Calculated properties

With TASK on r²SCAN geometries, we obtain for heavily Ge-doped InAlP2 (P-4m2) with 6.25% substitution on the In sublattice (6.8×10²⁰ cm⁻³) (ordered alloy, periodic array of neutral dopants, at the undoped r2SCAN lattice, no spin-orbit coupling) (remark: not checked against measurements) a Ge share of the CB edge of 6.2 % and a conduction-band-edge spin splitting ΔE_c (minority − majority) of 0.045 eV.